Q: What does HSE06 give for Cu2CdHfSe2Te2 (Fmm2) (+1% biaxial strain in the (001) plane)?
A: The theoretical band gap is 1.59 eV.